{"compound": "trigonal WV3Se6Te2", "space_group": "No. 156", "method": "rev-vdW-DF2", "formation energy per atom [eV atom⁻¹]": -0.56}
{"compound": "Mn2AuIn", "space_group": "P4/mmm", "method": "LDA", "magnetic moment [μ_B/atom]": 0.00}
{"compound": "PdAuAg6", "space_group": "P4/mmm", "system": "-1% uniaxial strain along [001]", "method": "rVV10", "density of states within about 0.2 eV of the Fermi energy [states/eV per atom]": 0.234}
{"compound": "cubic Lu2ZnS4", "space_group": "No. 227", "method": "GGA-PBEsol", "formation energy per atom [eV atom⁻¹]": -1.71}
{"compound": "rhombohedral Hf3Si3N8", "space_group": "No. 146", "method": "GGA-PBEsol", "electron effective mass m* [mₑ]": 0.98}
{"compound": "normal spinel Fe2TiO4", "method": "GGA-PBE", "density of states within about 0.4 eV of the Fermi energy [states/eV per atom]": 0.470, "electron spin polarization in an energy window around E_F [%]": -99.53, "max. atomic spin moment m_s [μB]": 3.555, "observed": "Fe2TiO4 (phase not stated): ordered moment 4.2 μB (for Fe, 4.2 K)"}
{"compound": "Na2CdSnTe4", "space_group": "I-42m", "method": "MACE-MPA-0 (machine-learned potential)", "formation energy per atom [eV atom⁻¹]": -0.53}
{"compound": "trigonal TaHfSi", "space_group": "No. 153", "method": "PET-OMat-S (machine-learned potential)", "bulk modulus [GPa]": 154}
{"compound": "orthorhombic KNaNiF4", "space_group": "No. 42", "system": "-1.5% biaxial strain in the (001) plane, other dimensions held", "method": "CHGNet 0.3.0 (machine-learned potential)", "E(ε) − E(0) [meV per atom]": 2.486, "mean in-plane stress σ_∥ (positive = tensile) [GPa]": -2.055}
{"compound": "orthorhombic ScBN2", "space_group": "No. 25", "method": "HSE", "calculated smallest valence-to-conduction band gap at the same k-point [eV]": 1.889}
{"compound": "MgPbO2", "space_group": "Amm2", "system": "-1.5% biaxial strain in the (010) plane", "method": "GGA-PBEsol", "cell parameter a [angstrom]": 3.028, "b-axis lattice constant [angstrom]": 3.074, "lattice parameter c [angstrom]": 11.84, "calculated density [g/cm^3]": 7.945, "⟨d_NN⟩ [angstrom]": 2.135, "distance from oxygen to the closest atom in its first coordination shell [angstrom]": 1.993}
{"compound": "tetragonal In6P3As2Sb", "space_group": "No. 115", "system": "-1.2% uniaxial strain along [110]", "method": "GGA-PBEsol", "cell parameter a [angstrom]": 4.269, "lattice parameter c [angstrom]": 18.23, "calculated density [g/cm^3]": 5.266, "⟨d_NN⟩ [angstrom]": 2.596, "distance from indium to the closest atom in its first coordination shell [angstrom]": 2.570, "longest In bond length in the first coordination shell [angstrom]": 2.763}